Computed values

| crystal | space group | system | functional | remark | result |
|---|---|---|---|---|---|
| Cs2BaZrS4 | P-3m1 | at 2 GPa | CHGNet 0.3.0 (machine-learned potential) | - | V/N 29.7 Å³ per atom |
| ZrSi3O8 | C2 | - | PBEsol | doubtful | computed band gap 5.29 eV |